First-principles data

At the G₀W₀@r2SCAN level, triclinic Li6Nb5WOF35 [P1] shows a computed band gap by G0W0 of 8.31 eV.
According to G₀W₀@r2SCAN, Ba3TeO6 [R-3] has a computed band gap by G0W0 of 5.07 eV.